First-principles data

formula; case; functional; remark; energy relative to 0.937 rock-salt BaO + 0.063 rock-salt CaO [meV per formula unit]
rock-salt BaO with 1 Ca for Ba in 16 formula units; stress-free; DFT-PBEsol; not checked against measurements; 42.0